First-principles data

Co$_{10}$NbTi [C2/m, #12] by r²SCAN (remark: doubtful) → mean distance from Ti to its 12 nearest neighbours 2.577 Å, mean distance from Nb to its 12 nearest neighbours 2.587 Å
Al$_4$NbTi$_3$ [Pm, #6] by r²SCAN → mean distance from Ti to its 12 nearest neighbours 2.860 Å, mean distance from Nb to its 12 nearest neighbours 2.859 Å
ZrTiZn10 [C2/m] by r²SCAN → mean distance from Ti to its 12 nearest neighbours 2.777 Å, mean distance from Zr to its 12 nearest neighbours 2.826 Å